First-principles data

| crystal | space group | case | method | volume per atom [Å³/atom] |
|---|---|---|---|---|
| Cu4Ag3Sn3 | P3m1 | -4.5% isotropic strain within the (0001) plane | r²SCAN | 18 |